Simulation summary

Task: estimate the rev-vdW-DF2 result for the reaction Mo(CO)(NO)* → Mo(NO)* + CO* on Mo(110).
Answer: r(Mo···C) of the scissile bond in the transition structure 2.74 Å, magnitude of the imaginary frequency at the transition state in the rigid-slab approximation 136 cm⁻¹, net atomic Bader charges summed over the adsorbate in the transition state -1.95 e and ZPE correction to the forward barrier 0.01 eV

Q: What does LAK on r2SCAN geometries give for a Ga atom (bonded to 4 O; 3.57 Å from the defect) at interstitial H (charge -1; as a hydroxyl; nearest metals Ga at 2.5 Å, Ga at 2.6 Å, Zn at 2.6 Å, In at 2.8 Å and Ga at 2.8 Å) in amorphous In-Ga-Zn oxide (In:Ga:Zn = 1:2:1) (remark: such values missed their lab check; a learned potential made the glass; it may ionize in a larger cell; metals trap two of the electrons, and in HSE06 such forms are almost never as stable as charge +1; the sign means little, as η is near 1)?
A: The ⁷¹Ga quadrupolar coupling constant C_Q is 14.6 MHz.

Task: estimate the r2SCAN+rVV10 result for a near-interface C dangling bond with three Si back-bonds at SiO$_2$ on both polar faces of 4H-SiC, in model 4 (0.8 Å into the 4H-SiC from interface 2, the C face, (000-1), of 4H-SiC against SiO2, total charge 0, reaction: C• + H2 → C-H + H) (remark: one path at one site in one model; the reactants have a lower arrangement; the products have a lower arrangement; the same calculation in HSE06 missed its lab check).
Answer: reaction energy ΔE$_r$ (E$_{FS}$ − E$_{IS}$) -0.34 eV

Q: What does LAK on r2SCAN+rVV10 geometries give for Nb-doped 2H-WS$_2$ (P63/mmc) with 2% of W sites substituted (3.7×10²⁰ cm⁻³) (bulk layered material, ordered neutral dopants, lattice constants fixed at pristine r2SCAN+rVV10 values, SOC neglected) (remark: not checked against measurements)?
A: The hole Fermi energy measured down from the top of the valence band is 0.258 eV and the Fermi level position below the conduction band minimum is 1.422 eV.